Calculated properties

Task: estimate the PBEsol ΔSCF on r²SCAN+rVV10 geometries result for a surface W atom (bonded to 10 W, and to Cl and P of the adsorbate; 0.1 Å above the adsorbate-free surface's top heavy atom) beside reacted PCl3 (split into P (on W) and 3 × Cl (on W)) on W(110) (clean surface) (areal coverage of 0.88 per square nanometer) (remark: its lab check passed, but had no case like this; other products may be lower).
Answer: W 4f7/2 BE (vs. E_F, one-point calibration to experiment) 31.45 eV and XPS chemical shift of W 4f7/2 from the substrate component 0.06 eV